SiH3SiH2 adsorbed on Ni-terminated δ-Ni2Si(100) (axes b < a < c) precovered with 13.4 Si per nm², 1.05 nm² cell by rev-vdW-DF2 (remark: the surface itself rearranges) => nearest-neighbor distance from adsorbate Si to surface Si 2.35 angstrom, d_max(Si-H) within the adsorbate 1.50 angstrom, d_Si–Si of the adsorbed species 2.35 angstrom